Calculated properties

Be3BAs4 in I-42m, no. 121 | r²SCAN | formation energy from the elements 0.0 eV atom⁻¹
Zn3BeAl8O16 in P63mc, no. 186 | r²SCAN | mean atomic volume 9 Å³/atom
tetraindium triselenide in Pnnm, no. 58 | r²SCAN | net magnetic moment μ 0.0 Bohr magnetons per atom
Ca9Pd in Cmcm, no. 63 | r²SCAN | reflectance difference between polarizations at 633 nm 5 points | imaginary part of the interband dielectric function averaged over 800–2500 nm 23.7 | average 700–1350 nm optical absorption per particle volume for a small spherical nanoparticle in water 5.5 μm² per μm³ | average 400–700 nm optical absorption per particle volume for a small spherical nanoparticle in water 74.1 μm² per μm³